DFT results

When Ba3Ta2CrO9 (P-3m1) is calculated with MACE-MPA-0 (machine-learned potential), the polycrystalline shear modulus in the Voigt-Reuss-Hill approximation is 61.94 GPa, the Hill-averaged Young's modulus is 139.6 GPa, the second-order elastic constant C11 is 166.1 GPa, the second-order elastic constant C12 is 24.90 GPa, the second-order elastic constant C13 is 4.00 GPa and the second-order elastic constant C33 is 164.8 GPa.

We ran HSE06 on FeLiS2 (#122) and found that its crystallographic density D_x is 2.632 g/cm³, its average nearest-neighbor distance ⟨d_NN⟩ is 2.310 angstrom, its unit cell dimension a is 5.564 angstrom, its c-axis length is 10.35 angstrom and its ⟨d_NN⟩ (Li site, 4-fold coordination) is 2.453 angstrom.

When In2SnGeGa2Se6 (#38) (+2.25% biaxial strain in (001), no Poisson relaxation) is calculated with CHGNet 0.3.0 (machine-learned potential), the E_strained − E_unstrained is 7.806 meV/atom and the avg. in-plane stress (+ = tension) is 2.116 GPa.

We ran PET-OMat-S (machine-learned potential) on Ti2BN (Cmcm) (-1.5% uniaxial strain along [010]) and found that its E_strained − E_unstrained is 2.559 meV/atom and its uniaxial stress (+ tensile, − compressive) is -5.397 GPa.